| compound | space group | theory | magnetic moment [μB per atom] | experimental value |
|---|---|---|---|---|
| Mo6InS8 | R-3 | r²SCAN | 0.00 | - |
| CsPbZrF7 | Cmcm | r²SCAN | 0.00 | - |
| Ge3Sb2O9 | P6_3/m | r2SCAN+rVV10 | 0.00 | - |
| MnNiF6 | R-3 | r2SCAN+U | 0.62 | saturation moment per atom 0.569 μB (LiSbF6 type, 4.2 K, magnetization vs 1/H) |
| MoZrF6 | I4/mmm | r²SCAN | 0.00 | - |
| CoNiBe2 | P4/mmm | GGA-PBE | 0.00 | - |
| ZrAg2Cl6 | P-31c | r2SCAN+rVV10 | 0.00 | - |
| Au2BeInAl | P63mc | r²SCAN | 0.00 | - |
| MoCdTeO6 | P-42_1m | GGA-PBE | 0.00 | - |
| TlBi2O4Cl | P4/mmm | HSE | 0.00 | - |
| Sc(CN2)F | Pmmm | r²SCAN | 0.00 | - |
| TcMnO4 | Pnc2 | r²SCAN | 0.00 | - |